First-principles data

formula, symmetry, case, theory, remark, result
PdRb2Cl3I (110), "Amm2, #38", 6.2 Å film, HSE06, -, mean nearest-neighbour distance 2.608 Å; slab thickness d between the centres of the outermost atoms 5.707 Å; shortest interatomic distance d_min 2.309 Å
Hf3RhPd2Al3, P-62m, "(10-10) surface, 6.2 Å film", r2SCAN, -, mean nearest-neighbour distance 2.594 Å; slab thickness d between the centres of the outermost atoms 4.557 Å; shortest interatomic distance d_min 2.490 Å
Y2CaO2 (100), "I4/mmm, #139", 7.8 Å film, r2SCAN, -, mean nearest-neighbour distance 2.430 Å; slab thickness d between the centres of the outermost atoms 6.654 Å; shortest interatomic distance d_min 2.158 Å
GdPt2In, -, "(10-10) film, about 8 Å thick, with Y for the outermost Gd", PBEsol, -, mean nearest-neighbour distance 2.704 Å; vertical distance between the top and bottom atoms 6.195 Å; substituent–host NN distance in the slab 2.759 Å
WC-type ZrSe, P-6m2, "(11-20) surface, 15.9 Å film", r2SCAN, -, mean nearest-neighbour distance 2.722 Å; slab thickness d between the centres of the outermost atoms 14.77 Å; shortest interatomic distance d_min 2.672 Å
Zn3Mg6Sr2 (10-10), "P-62m, #189", 22.1 Å film, r2SCAN, -, mean nearest-neighbour distance 2.860 Å; slab thickness d between the centres of the outermost atoms 20.18 Å; shortest interatomic distance d_min 2.649 Å
CoMn8 (101), "I4/mmm, #139", 6.2 Å film, PBEsol, doubtful, mean nearest-neighbour distance 2.336 Å; slab thickness d between the centres of the outermost atoms 5.062 Å; shortest interatomic distance d_min 2.292 Å
Ag6YMg5 (001), "P2/m, #10", 14.2 Å film, r2SCAN, -, mean nearest-neighbour distance 2.859 Å; slab thickness d between the centres of the outermost atoms 12.01 Å; shortest interatomic distance d_min 2.779 Å
Mo4W4Nb3, -, "thin film exposing the (100) face, about 14 Å thick (on the ordered crystal's own axes), with Ta for the outermost W", PBEsol, -, mean nearest-neighbour distance 2.712 Å; vertical distance between the top and bottom atoms 12.85 Å; substituent–host NN distance in the slab 2.676 Å
SnBa4P (101), "P4/mmm, #123", 4.6 Å film, r2SCAN, -, mean nearest-neighbour distance 3.451 Å; slab thickness d between the centres of the outermost atoms 2.695 Å; shortest interatomic distance d_min 3.388 Å
Hf4O, -, "(010) film, about 14 Å thick, with Zr for the outermost Hf", PBEsol, -, mean nearest-neighbour distance 2.220 Å; vertical distance between the top and bottom atoms 12.90 Å; substituent–host NN distance in the slab 2.105 Å
Ni3Co4 (110), "Immm, #71", 10.0 Å film, PBEsol, -, mean nearest-neighbour distance 2.402 Å; slab thickness d between the centres of the outermost atoms 7.950 Å; shortest interatomic distance d_min 2.374 Å
VTiO3 (100), "P21/m, #11", 9.1 Å film, r2SCAN, -, mean nearest-neighbour distance 1.926 Å; slab thickness d between the centres of the outermost atoms 9.855 Å; shortest interatomic distance d_min 1.768 Å
Ga2PdPtZr2 (11-20), "P-6m2, #187", 11.2 Å film, r2SCAN, -, mean nearest-neighbour distance 2.660 Å; slab thickness d between the centres of the outermost atoms 9.431 Å; shortest interatomic distance d_min 2.525 Å
GaFe2Ti3 (101), "P4/mmm, #123", 8.3 Å film, r2SCAN, -, mean nearest-neighbour distance 2.475 Å; slab thickness d between the centres of the outermost atoms 6.968 Å; shortest interatomic distance d_min 2.287 Å
half-Heusler CuMgSb (110), -, 10.9 Å film, r2SCAN, -, mean nearest-neighbour distance 2.614 Å; slab thickness d between the centres of the outermost atoms 9.011 Å; shortest interatomic distance d_min 2.493 Å
MoVO5 (010), "Cm, #8", 9.3 Å film, r2SCAN, -, mean nearest-neighbour distance 1.744 Å; slab thickness d between the centres of the outermost atoms 9.136 Å; shortest interatomic distance d_min 1.608 Å
NiCa2 (001), "Cmcm, #63", 7.9 Å film, PBEsol, -, mean nearest-neighbour distance 2.604 Å; slab thickness d between the centres of the outermost atoms 6.537 Å; shortest interatomic distance d_min 2.245 Å
Pd8Ta (100), "I4/mmm, #139", 16.5 Å film, r2SCAN, -, mean nearest-neighbour distance 2.702 Å; slab thickness d between the centres of the outermost atoms 15.11 Å; shortest interatomic distance d_min 2.670 Å
GaZnBa (11-20), "P63/mmc, #194", 4.4 Å film, r2SCAN, -, mean nearest-neighbour distance 2.763 Å; slab thickness d between the centres of the outermost atoms 2.436 Å; shortest interatomic distance d_min 2.376 Å
Ag2ThBa2Se5 (010), "C2/m, #12", 4.3 Å film, HSE06, -, mean nearest-neighbour distance 2.695 Å; slab thickness d between the centres of the outermost atoms 5.323 Å; shortest interatomic distance d_min 2.532 Å
alpha-AlAgO2 (10-10), -, 4.2 Å film, r2SCAN, -, mean nearest-neighbour distance 1.907 Å; slab thickness d between the centres of the outermost atoms 5.509 Å; shortest interatomic distance d_min 1.770 Å
AlPd7Ge2 (100), "I4/mmm, #139", 6.0 Å film, r2SCAN, -, mean nearest-neighbour distance 2.527 Å; slab thickness d between the centres of the outermost atoms 4.153 Å; shortest interatomic distance d_min 2.443 Å
YCaS2, -, "thin film exposing the (110) face, about 11 Å thick ({100} on the underlying cubic axes), with Sr for the outermost Ca", PBEsol, -, mean nearest-neighbour distance 2.706 Å; vertical distance between the top and bottom atoms 8.557 Å; substituent–host NN distance in the slab 2.759 Å